Simulation summary

compound, case, method, remark, "mean formation energy per adsorbate (0.5 per nm², against CH4(g), H2O(g) and H2(g)) [eV]", "mean formation energy per adsorbate (1.1 per nm², against CH4(g), H2O(g) and H2(g)) [eV]", "mean formation energy per adsorbate (1.6 per nm², against CH4(g), H2O(g) and H2(g)) [eV]", "mean formation energy per adsorbate (2.2 per nm², against CH4(g), H2O(g) and H2(g)) [eV]", "mean formation energy per adsorbate (2.7 per nm², against CH4(g), H2O(g) and H2(g)) [eV]", "mean formation energy per adsorbate (4.4 per nm², against CH4(g), H2O(g) and H2(g)) [eV]"
Ir(211) bearing an acac adlayer, "1.82 nm² cell, acac: acetylacetonate", RPBE//rev-vdW-DF2, not checked against measurements, 5.27, 5.30, 5.61, 5.68, 6.02, 7.08